- nitrided SiO2 on Si(001), Si atom (bonded to 4 Si at 2.35 to 2.36 Å; 8.7 Å into the Si from the interface) in a stack: HSE06 (remark: one small model of the interface) ground-state IAO charge of Si 0.00 e